DFT results

| Formula | Space group | Case | Functional | Share of the equilibrium shape on {010} [%] |
|---|---|---|---|---|
| VNiB3 | Cmcm | face: (0 1 0) | DFT-PBEsol | 21 |